Simulation summary

tetragonal intermetallic RhIrAl2 in P4/mmm; r2SCAN; density of states within about 0.2 eV of the Fermi level: 0.242 states/eV per atom; mean Fermi velocity: 4.762 10⁵ m/s
hcp elemental ruthenium in P6_3/mmc, +2.25% biaxial strain in the (0001) plane; WC; density of states within about 0.2 eV of the Fermi level: 0.811 states/eV per atom; mean Fermi velocity: 6.592 10⁵ m/s
monoclinic MoReC2Se2 in P2/m; r2SCAN; density of states within about 0.2 eV of the Fermi level: 0.358 states/eV per atom
cubic MnAuNiGe (manganese gold nickel germanide) in F-43m; PBEsol; density of states within about 0.2 eV of the Fermi level: 0.585 states/eV per atom; mean Fermi velocity: 4.799 10⁵ m/s; spin polarisation near the Fermi level: -11.33 %; largest spin moment on one atom: 3.642 μB
iron diiodide (FeI2), isolated sheet, +0.5% biaxial strain in its plane; PBEsol (remark: not the ground state); density of states within about 0.2 eV of the Fermi level: 1.028 states/eV per atom; spin polarisation near the Fermi level: -98.75 %; largest spin moment on one atom: 3.281 μB; energy relative to the unstrained cell: 0.210 meV/atom; mean in-plane stress, positive in tension: 0.232 N/m
hexagonal HfVN2 (hafnium vanadium nitride) in P-6m2, +2.4% biaxial strain in the (0001) plane; r2SCAN; density of states within about 0.2 eV of the Fermi level: 0.583 states/eV per atom; mean Fermi velocity: 2.982 10⁵ m/s; energy relative to the unstrained cell: 20.39 meV/atom; mean in-plane stress, positive in tension: 13.24 GPa
delta-tungsten mononitride, +2.4% biaxial strain in the (0001) plane, other dimensions held; PBE; density of states within about 0.2 eV of the Fermi level: 0.546 states/eV per atom; mean Fermi velocity: 6.631 10⁵ m/s; energy relative to the unstrained cell: 28.30 meV/atom; mean in-plane stress, positive in tension: 17.52 GPa
trigonal MoPt2Se6 (molybdenum platinum selenide) in P-3m1; LDA (remark: doubtful); density of states within about 0.2 eV of the Fermi level: 0.267 states/eV per atom
tantalum disulphide (TaS2), isolated sheet; LDA; density of states within about 0.2 eV of the Fermi level: 0.490 states/eV per atom
orthorhombic GeSi3C4 in Pmm2, at 4 GPa; r2SCAN; density of states within about 0.2 eV of the Fermi level: 0.177 states/eV per atom
orthorhombic TiPtSi2 (titanium platinum silicide) in Pmn2_1, on the lattice of HfPtSi2; PBEsol; density of states within about 0.2 eV of the Fermi level: 0.458 states/eV per atom
Pd3Fe in C2/m, on the lattice of Ni3Fe; WC; density of states within about 0.2 eV of the Fermi level: 1.010 states/eV per atom; mean Fermi velocity: 3.636 10⁵ m/s; spin polarisation near the Fermi level: -1.92 %; largest spin moment on one atom: 2.477 μB [experiment: unstrained Pd3Fe (Cu3Au type, Pm-3m): ordered moment = 2.86 μB (for Fe)]
rhombohedral Ti2CN in R-3m; rSCAN; density of states within about 0.2 eV of the Fermi level: 0.323 states/eV per atom
monoclinic ZrTiSi2 (zirconium titanium silicide) in P2_1/m; PBE; density of states within about 0.2 eV of the Fermi level: 0.313 states/eV per atom
hexagonal HfW2MoN4 (hafnium tungsten molybdenum nitride) in P-6m2, +1.5% uniaxial strain along [0001]; PBEsol; density of states within about 0.2 eV of the Fermi level: 0.372 states/eV per atom; energy relative to the unstrained cell: 4.034 meV/atom; uniaxial stress, positive in tension: 8.874 GPa
hexagonal SbVTe4 in P-6m2; PBE+D3(BJ); density of states within about 0.2 eV of the Fermi level: 0.506 states/eV per atom; spin polarisation near the Fermi level: -26.95 %; largest spin moment on one atom: 0.911 μB
tetragonal Sr2SbNbO6 in P4/mmm; PBE (remark: doubtful); density of states within about 0.2 eV of the Fermi level: 0.190 states/eV per atom
monoclinic W2MoGe3Si3 in Cm, +1.5% uniaxial strain along [001]; PBE; density of states within about 0.2 eV of the Fermi level: 0.154 states/eV per atom; energy relative to the unstrained cell: 3.877 meV/atom; uniaxial stress, positive in tension: 5.485 GPa
cubic intermetallic TaCo2 in Fd-3m; LDA (VWN); density of states within about 0.2 eV of the Fermi level: 1.544 states/eV per atom; largest spin moment on one atom: 0.000 μB
Ta3WC4 in R-3m, at 20 GPa; PBE; density of states within about 0.2 eV of the Fermi level: 0.317 states/eV per atom
hexagonal MoHfS4 (molybdenum hafnium sulfide) in P-6m2, on the lattice of MoReS4; PBE+D3(BJ); density of states within about 0.2 eV of the Fermi level: 0.164 states/eV per atom
WP2 in Cmc21, +2% uniaxial strain along [010], other dimensions held; PBE; density of states within about 0.2 eV of the Fermi level: 0.191 states/eV per atom; energy relative to the unstrained cell: 7.470 meV/atom; uniaxial stress, positive in tension: 7.898 GPa
orthorhombic TiZr2NbSi4 (titanium zirconium niobium silicide) in Pmm2; PBEsol; density of states within about 0.2 eV of the Fermi level: 0.458 states/eV per atom
rutile-type tungsten(IV) oxide, +1.6% biaxial strain in the (001) plane, other dimensions held; PBE; density of states within about 0.2 eV of the Fermi level: 0.308 states/eV per atom; energy relative to the unstrained cell: 13.19 meV/atom; mean in-plane stress, positive in tension: 11.18 GPa